First-principles data

## BaSrAuGe3 (space group Fmmm)
DFT (r2SCAN) results
elastic modulus c$_{11}$: 127 GPa
elastic modulus c$_{12}$: 22.2 GPa
elastic modulus c$_{13}$: 39.3 GPa
elastic modulus c$_{22}$: 88.3 GPa
elastic modulus c$_{23}$: 20.8 GPa
elastic modulus c$_{33}$: 133 GPa

## monoclinic ordered Ba$_{0.5}$Ca$_{0.5}$Te (space group C2/m)
r²SCAN+rVV10 results
elastic modulus c$_{44}$: 19.1 GPa
elastic modulus c$_{55}$: 24.1 GPa
elastic modulus c$_{66}$: 31.7 GPa
elastic modulus c$_{15}$: -4.8 GPa
elastic modulus c$_{25}$: -8.0 GPa
elastic modulus c$_{35}$: 11.1 GPa